Simulation summary

formula; system; theory; remark; result
CoCp2 adsorbed on bare AlN(10-10); coverage 1.08 per nm², intact; r2SCAN+rVV10; "partly dissociated, with a bond stretched by over 18%; a dense layer's value rather than a lone molecule's; at best metastable, as a reacted form is lower in r2SCAN+rVV10"; "surface deformation energy 1.62 eV; ΔE_def of the adsorbate 3.89 eV; adsorbate-surface interaction energy relative to the deformed fragments -7.72 eV; non-local van der Waals contribution to the adsorption energy -0.78 eV"
acetylacetone (enol) adsorbed on θ-TaN(0001), with a full layer of NH in the places of the next N; coverage 1.12 × 10¹⁴ cm⁻², molecular state; r2SCAN+rVV10; an idealized termination; "surface deformation energy 0.04 eV; ΔE_def of the adsorbate 0.00 eV; adsorbate-surface interaction energy relative to the deformed fragments -0.66 eV; non-local van der Waals contribution to the adsorption energy -0.45 eV"
Zr(NMe2)4 adsorbed on hydroxylated bixbyite Y2O3(111), with 3.1 bridging OH per nm²; coverage 0.52 × 10¹⁴ cm⁻², molecular state; r2SCAN+rVV10; -; "surface deformation energy 1.66 eV; ΔE_def of the adsorbate 2.83 eV; adsorbate-surface interaction energy relative to the deformed fragments -7.08 eV; non-local van der Waals contribution to the adsorption energy -1.05 eV"
GaCl3 adsorbed on hydroxylated anatase TiO2(001), with 4.7 terminal OH per nm²; coverage 0.78 per nm², intact; r2SCAN+rVV10; the real surface's reconstruction is left out; "surface deformation energy 0.48 eV; ΔE_def of the adsorbate 0.46 eV; adsorbate-surface interaction energy relative to the deformed fragments -2.69 eV; non-local van der Waals contribution to the adsorption energy -0.28 eV; change in zero-point energy upon adsorption 0.03 eV; maximum adsorbate vibrational wavenumber (harmonic approximation) 402 cm^-1"
CH₂ on the Si(100)-(2×1):H surface, one H on every dimer atom; coverage 0.85 × 10¹⁴ cm⁻², molecular state; r2SCAN+rVV10; "at best metastable, as a reacted form is lower in r2SCAN+rVV10; a bond of the surface opens"; "surface deformation energy 3.06 eV; ΔE_def of the adsorbate 0.32 eV; adsorbate-surface interaction energy relative to the deformed fragments -4.91 eV; non-local van der Waals contribution to the adsorption energy -0.12 eV; change in zero-point energy upon adsorption 0.22 eV; maximum adsorbate vibrational wavenumber (harmonic approximation) 3078 cm^-1"
AlHMe2 adsorbed on hydroxylated monoclinic ZrO2(-111), with 4.5 bridging OH per nm²; coverage 0.75 × 10¹⁴ cm⁻², molecular state; r2SCAN+rVV10; a bond of the surface opens; "surface deformation energy 0.98 eV; ΔE_def of the adsorbate 1.67 eV; adsorbate-surface interaction energy relative to the deformed fragments -5.34 eV; non-local van der Waals contribution to the adsorption energy -0.33 eV"
pyrrole adsorbed on bare Cu2O(111); coverage 0.81 × 10¹⁴ cm⁻², molecular state; r2SCAN+rVV10; the surface is metastable, as it has a lower form; "surface deformation energy 0.46 eV; ΔE_def of the adsorbate 0.17 eV; adsorbate-surface interaction energy relative to the deformed fragments -2.33 eV; non-local van der Waals contribution to the adsorption energy -0.36 eV"
SiHCl₃ adsorbate on the clean (110) surface of molybdenum; coverage 0.89 × 10¹⁴ cm⁻², molecular state; r2SCAN+rVV10; at best metastable, as a reacted form is lower in r2SCAN+rVV10; "surface deformation energy 0.07 eV; ΔE_def of the adsorbate 0.01 eV; adsorbate-surface interaction energy relative to the deformed fragments -0.83 eV; non-local van der Waals contribution to the adsorption energy -0.51 eV; change in zero-point energy upon adsorption 0.01 eV; maximum adsorbate vibrational wavenumber (harmonic approximation) 2281 cm^-1"
SiH₄ on an isolated monolayer of WSe₂; coverage 0.66 × 10¹⁴ cm⁻², molecular state; r2SCAN+rVV10; -; "surface deformation energy 0.00 eV; ΔE_def of the adsorbate 0.00 eV; adsorbate-surface interaction energy relative to the deformed fragments -0.18 eV; non-local van der Waals contribution to the adsorption energy -0.13 eV; change in zero-point energy upon adsorption 0.02 eV; maximum adsorbate vibrational wavenumber (harmonic approximation) 2231 cm^-1"
EtCOOH adsorbed on hydroxylated monoclinic HfO2(-111), with 2.3 terminal OH and 2.3 bridging OH per nm²; coverage 0.76 per nm², intact; r2SCAN+rVV10; at best metastable, as a reacted form is lower in r2SCAN+rVV10; "surface deformation energy 0.49 eV; ΔE_def of the adsorbate 0.53 eV; adsorbate-surface interaction energy relative to the deformed fragments -2.71 eV; non-local van der Waals contribution to the adsorption energy -0.33 eV"
tricarbonyl(1,3-cyclohexadiene)ruthenium adsorbed on TiN(111), with a full layer of NH in the places of the next N; coverage 1.08 × 10¹⁴ cm⁻², molecular state; r2SCAN+rVV10; an idealized termination; "surface deformation energy 0.04 eV; ΔE_def of the adsorbate 0.01 eV; adsorbate-surface interaction energy relative to the deformed fragments -0.69 eV; non-local van der Waals contribution to the adsorption energy -0.50 eV"
enolic acetylacetone molecule adsorbed on a clean GaN(10-10) slab; coverage 1.01 × 10¹⁴ cm⁻², molecular state; r2SCAN+rVV10; at best metastable, as a reacted form is lower in r2SCAN+rVV10; "surface deformation energy 0.81 eV; ΔE_def of the adsorbate 3.14 eV; adsorbate-surface interaction energy relative to the deformed fragments -6.47 eV; non-local van der Waals contribution to the adsorption energy -0.56 eV"